Calculated properties

formula  space group  functional  cell volume per atom [Å3/atom]
CdIn2GeSb3As  Cm  PET-OMat-S+D3(BJ) (machine-learned potential)  31.6
calcium zinc oxide Ca₂ZnO₃  Immm, #71  DFT-LDA  12.2
Mg-Zn-Cd-In compound Mg₄Zn₃CdIn₄  P4̄3m, #215  r²SCAN  22.4
CdGaSbS  R3m, #160  r²SCAN  27.2